r²SCAN gives an In vacancy with added H near the interface of amorphous Al2O3 on amorphous In3GaZn2O8 (2.3 Å into the amorphous In3GaZn2O8 from interface 1) (remark: one site in one model; the glass itself may hold the carrier; the defect moves or rebonds away from this site; includes a wider rearrangement of the stack; the same calculation in HSE06 missed its lab check) an ε(0/-2) − E_VBM, a-In3GaZn2O8 of 0.88 eV. r²SCAN predicts that an O vacancy near the interface of amorphous HfO2 on amorphous In3GaZn2O8 (5.0 Å into the amorphous In3GaZn2O8 from interface 1, at a site bonded to 3 Ga + 1 Zn) (remark: one site in one model; one charge is only metastable; the glass itself may hold the carrier; the defect moves or rebonds away from this site; a lower structure may be missing; the same calculation in HSE06 missed its lab check) has an ε(+2/0) − E_VBM, a-In3GaZn2O8 of 2.14 eV.